DFT results

r²SCAN predicts that Sr3CaGa2 (Immm, orthorhombic) (remark: metallic, and in good metals electrons carry most of the heat) has a ratio of bulk to shear moduli (K/G) of 2.09, a longitudinal sound velocity of 3.30 km s⁻¹, a transverse elastic wave velocity vt of 1.78 km s⁻¹, an average speed of sound of 1.99 km s⁻¹, a Debye temperature of 179 K and a minimum phonon thermal conductivity of 0.35 W/m·K. When NbSe2 (P63/mmc) is measured, the Debye temperature is 210 K. r2SCAN+rVV10 predicts that 1T-NbSe2 (remark: metallic, and in good metals electrons carry most of the heat) has a ratio of bulk to shear moduli (K/G) of 1.48, a longitudinal sound velocity of 3.64 km s⁻¹, a transverse elastic wave velocity vt of 2.17 km s⁻¹, an average speed of sound of 2.40 km s⁻¹, a Debye temperature of 255 K and a minimum phonon thermal conductivity of 0.57 W/m·K. r²SCAN gives FeTe2 (Pa-3, cubic) a ratio of bulk to shear moduli (K/G) of 0.98, a longitudinal sound velocity of 3.49 km s⁻¹, a transverse elastic wave velocity vt of 2.30 km s⁻¹, an average speed of sound of 2.52 km s⁻¹, a Debye temperature of 257 K and a minimum phonon thermal conductivity of 0.53 W/m·K. r²SCAN gives HfZr2 (P-62m, hexagonal) (remark: metallic, and in good metals electrons carry most of the heat) a ratio of bulk to shear moduli (K/G) of 2.11, a longitudinal sound velocity of 4.35 km s⁻¹, a transverse elastic wave velocity vt of 2.35 km s⁻¹, an average speed of sound of 2.62 km s⁻¹, a Debye temperature of 274 K and a minimum phonon thermal conductivity of 0.62 W/m·K. r²SCAN predicts that Sr2PdH6 (I4/mmm, tetragonal) (remark: metallic, and in good metals electrons carry most of the heat) has a ratio of bulk to shear moduli (K/G) of 1.49, a longitudinal sound velocity of 4.92 km s⁻¹, a transverse elastic wave velocity vt of 2.93 km s⁻¹, an average speed of sound of 3.24 km s⁻¹, a Debye temperature of 427 K and a minimum phonon thermal conductivity of 1.2 W/m·K. r²SCAN gives LaInO3 (P63cm) a ratio of bulk to shear moduli (K/G) of 2.63, a longitudinal sound velocity of 5.74 km s⁻¹, a transverse elastic wave velocity vt of 2.89 km s⁻¹, an average speed of sound of 3.24 km s⁻¹, a Debye temperature of 385 K and a minimum phonon thermal conductivity of 1.0 W/m·K. r²SCAN gives TaNb6Al (Pm-3, cubic) (remark: metallic, and in good metals electrons carry most of the heat) a ratio of bulk to shear moduli (K/G) of 2.61, a longitudinal sound velocity of 5.46 km s⁻¹, a transverse elastic wave velocity vt of 2.75 km s⁻¹, an average speed of sound of 3.08 km s⁻¹, a Debye temperature of 351 K and a minimum phonon thermal conductivity of 0.89 W/m·K. r²SCAN gives Ba2SrAu2 (P4/mbm) (remark: metallic, and in good metals electrons carry most of the heat) a ratio of bulk to shear moduli (K/G) of 2.46, a longitudinal sound velocity of 2.46 km s⁻¹, a transverse elastic wave velocity vt of 1.26 km s⁻¹, an average speed of sound of 1.41 km s⁻¹, a Debye temperature of 127 K and a minimum phonon thermal conductivity of 0.25 W/m·K. r²SCAN predicts that LaMg5P4 (P-3m1, trigonal) (remark: metallic, and in good metals electrons carry most of the heat) has a ratio of bulk to shear moduli (K/G) of 1.88, a longitudinal sound velocity of 6.21 km s⁻¹, a transverse elastic wave velocity vt of 3.46 km s⁻¹, an average speed of sound of 3.86 km s⁻¹, a Debye temperature of 417 K and a minimum phonon thermal conductivity of 0.96 W/m·K. r²SCAN gives Cu3Mo2O8(OH)2 (P21/c, monoclinic) a ratio of bulk to shear moduli (K/G) of 1.72, a longitudinal sound velocity of 4.69 km s⁻¹, a transverse elastic wave velocity vt of 2.69 km s⁻¹, an average speed of sound of 2.98 km s⁻¹, a Debye temperature of 385 K and a minimum phonon thermal conductivity of 1.1 W/m·K. r2SCAN+U predicts that CrSb(SeO3)4 (P21/c, monoclinic) has a ratio of bulk to shear moduli (K/G) of 1.43, a longitudinal sound velocity of 4.54 km s⁻¹, a transverse elastic wave velocity vt of 2.73 km s⁻¹, an average speed of sound of 3.02 km s⁻¹, a Debye temperature of 370 K and a minimum phonon thermal conductivity of 0.94 W/m·K. r²SCAN predicts that AgZr2S4 (Fd-3m, cubic) (remark: metallic, and in good metals electrons carry most of the heat) has a ratio of bulk to shear moduli (K/G) of 4.03, a longitudinal sound velocity of 4.91 km s⁻¹, a transverse elastic wave velocity vt of 2.12 km s⁻¹, an average speed of sound of 2.40 km s⁻¹, a Debye temperature of 255 K and a minimum phonon thermal conductivity of 0.65 W/m·K. r²SCAN predicts that SrCu7O12 (Im-3, cubic) (remark: metallic, and in good metals electrons carry most of the heat) has a ratio of bulk to shear moduli (K/G) of 2.48, a longitudinal sound velocity of 6.87 km s⁻¹, a transverse elastic wave velocity vt of 3.52 km s⁻¹, an average speed of sound of 3.94 km s⁻¹, a Debye temperature of 553 K and a minimum phonon thermal conductivity of 1.7 W/m·K. r²SCAN gives La6ScIn5 (P2/m, monoclinic) (remark: metallic, and in good metals electrons carry most of the heat) a ratio of bulk to shear moduli (K/G) of 2.17, a longitudinal sound velocity of 3.28 km s⁻¹, a transverse elastic wave velocity vt of 1.75 km s⁻¹, an average speed of sound of 1.96 km s⁻¹, a Debye temperature of 187 K and a minimum phonon thermal conductivity of 0.39 W/m·K. r2SCAN+U predicts that SrTi3(BO3)4 (C2) has a ratio of bulk to shear moduli (K/G) of 2.73, a longitudinal sound velocity of 7.96 km s⁻¹, a transverse elastic wave velocity vt of 3.95 km s⁻¹, an average speed of sound of 4.44 km s⁻¹, a Debye temperature of 603 K and a minimum phonon thermal conductivity of 1.8 W/m·K. r2SCAN+U predicts that Na2NiSi4O10 (P-1, triclinic) has a ratio of bulk to shear moduli (K/G) of 1.50, a longitudinal sound velocity of 6.18 km s⁻¹, a transverse elastic wave velocity vt of 3.67 km s⁻¹, an average speed of sound of 4.06 km s⁻¹, a Debye temperature of 520 K and a minimum phonon thermal conductivity of 1.4 W/m·K. r²SCAN predicts that Cr2C (Pnnm) (remark: metallic, and in good metals electrons carry most of the heat) has a ratio of bulk to shear moduli (K/G) of 1.21, a longitudinal sound velocity of 6.69 km s⁻¹, a transverse elastic wave velocity vt of 4.20 km s⁻¹, an average speed of sound of 4.62 km s⁻¹, a Debye temperature of 627 K and a minimum phonon thermal conductivity of 1.7 W/m·K. r²SCAN gives BaMg5As4 (P-3m1, trigonal) a ratio of bulk to shear moduli (K/G) of 1.93, a longitudinal sound velocity of 4.85 km s⁻¹, a transverse elastic wave velocity vt of 2.68 km s⁻¹, an average speed of sound of 2.99 km s⁻¹, a Debye temperature of 308 K and a minimum phonon thermal conductivity of 0.68 W/m·K. r²SCAN gives Ge3Si13 (P1, triclinic) a ratio of bulk to shear moduli (K/G) of 1.38, a longitudinal sound velocity of 7.85 km s⁻¹, a transverse elastic wave velocity vt of 4.76 km s⁻¹, an average speed of sound of 5.27 km s⁻¹, a Debye temperature of 572 K and a minimum phonon thermal conductivity of 1.3 W/m·K. r²SCAN predicts that Ti12GaAl3 (Pmmm, orthorhombic) (remark: metallic, and in good metals electrons carry most of the heat) has a ratio of bulk to shear moduli (K/G) of 1.87, a longitudinal sound velocity of 6.53 km s⁻¹, a transverse elastic wave velocity vt of 3.64 km s⁻¹, an average speed of sound of 4.06 km s⁻¹, a Debye temperature of 473 K and a minimum phonon thermal conductivity of 1.2 W/m·K. r²SCAN gives VW5Mo6 (Immm, orthorhombic) (remark: metallic, and in good metals electrons carry most of the heat) a ratio of bulk to shear moduli (K/G) of 2.09, a longitudinal sound velocity of 5.85 km s⁻¹, a transverse elastic wave velocity vt of 3.16 km s⁻¹, an average speed of sound of 3.53 km s⁻¹, a Debye temperature of 421 K and a minimum phonon thermal conductivity of 1.1 W/m·K. r²SCAN gives Ca3IrIn (Fmmm, orthorhombic) (remark: metallic, and in good metals electrons carry most of the heat) a ratio of bulk to shear moduli (K/G) of 3.11, a longitudinal sound velocity of 3.48 km s⁻¹, a transverse elastic wave velocity vt of 1.65 km s⁻¹, an average speed of sound of 1.86 km s⁻¹, a Debye temperature of 185 K and a minimum phonon thermal conductivity of 0.42 W/m·K. r²SCAN predicts that Ca2PtAu3Ga4 (P-4m2, tetragonal) (remark: metallic, and in good metals electrons carry most of the heat) has a ratio of bulk to shear moduli (K/G) of 3.79, a longitudinal sound velocity of 3.56 km s⁻¹, a transverse elastic wave velocity vt of 1.57 km s⁻¹, an average speed of sound of 1.77 km s⁻¹, a Debye temperature of 195 K and a minimum phonon thermal conductivity of 0.51 W/m·K. r²SCAN gives Pr2MgIrO6 (P21/c) a ratio of bulk to shear moduli (K/G) of 2.58, a longitudinal sound velocity of 5.64 km s⁻¹, a transverse elastic wave velocity vt of 2.85 km s⁻¹, an average speed of sound of 3.19 km s⁻¹, a Debye temperature of 412 K and a minimum phonon thermal conductivity of 1.2 W/m·K.